Calculated properties

Task: estimate the RPBE ΔSCF on r2SCAN+rVV10 geometries result for a Mg atom (bonded to 2 C, and to 4 W of the surface) of intact adsorbed MgCp2 on bare W(110) (coverage 0.88 per nm²) (remark: not checked against measurements; partly dissociated, with a bond stretched by over 18%).
Answer: core-level Mg 2p3/2 binding-energy shift (relative to Mg bonded to 10 C in gaseous MgCp2, after adding the adsorbate-free surface's work function) -2.06 eV